| crystal | space group | case | theory | result |
|---|---|---|---|---|
| Ir₃CuAl₆ | P3m1 | (0001) in-plane biaxial strain of +2% | r2SCAN | unit-cell edge length a 4.247 Å; unit-cell edge length c 10.12 Å; ρ 8.426 g cm⁻³; mean NN distance 2.492 Å; minimum distance from Al to its nearest neighbors 2.423 Å; maximum distance from Al to its first-shell neighbors 3.214 Å |
| AgHg₂GaTe₄ | I-42m | (001) in-plane biaxial strain of -1.5% | r2SCAN | unit-cell edge length a 6.365 Å; unit-cell edge length c 12.92 Å; ρ 6.910 g cm⁻³; mean NN distance 2.707 Å; minimum distance from Ag to its nearest neighbors 2.778 Å; maximum distance from Ag to its first-shell neighbors 2.778 Å |
| TaNb₂MoW₁₂ | Fmmm | at a pressure of 8 GPa | r2SCAN | unit-cell edge length a 6.317 Å; unit-cell edge length b 8.960 Å; unit-cell edge length c 17.85 Å; ρ 17.55 g cm⁻³; mean NN distance 2.720 Å; minimum distance from Ta to its nearest neighbors 2.741 Å |
| Ga₅N₂PSb₂ | R3m | - | r2SCAN | unit-cell edge length a 3.777 Å; unit-cell edge length c 47.65 Å; ρ 5.511 g cm⁻³; mean NN distance 2.199 Å; minimum distance from P to its nearest neighbors 2.330 Å; maximum distance from P to its first-shell neighbors 2.332 Å |